Calculated properties

crystal & system & method & remark & on-site force constant of P along the softest direction [eV/Å²] & on-site IFC of P (intermediate axis) [eV/Å²] & on-site force constant of P along the stiffest direction [eV/Å²] \\
\hline
cubic BN & P at the B position (P$_{B}$), electrically neutral & DFT (PBEsol) & from a small supercell, whose images affect the defect strongly & 31.9 & 51.3 & 54.4 \\
cubic BAs & P at the B position (P$_{B}$), charge state +1, 1 unpaired electron & hybrid DFT (HSE06) & rough, as its electronic state depends on the k-points & 14.9 & 14.9 & 16.4 \\